DFT results

reduced-density amorphous InGaZnO4 (ρ = 4.75 g cm⁻³), O atom (bonded to 1 In and 2 Ga; to 2 In and 2 Ga without the defect; 3.39 Å from the defect) at an O vacancy holding one H (charge -1; as H on metal; the missing O was bonded to 1 In, 1 Ga and 1 Zn; nearest metals In at 2.0 Å, Zn at 2.0 Å, Ga at 2.0 Å, Ga at 3.0 Å and Zn at 3.7 Å) | LAK on r2SCAN geometries (remark: such values missed their lab check; a learned potential made the glass; it may ionize in a larger cell; metals trap two of the electrons, and in HSE06 such forms are almost never as stable as charge +1) | ¹⁷O quadrupolar coupling constant C_Q: 4.46 MHz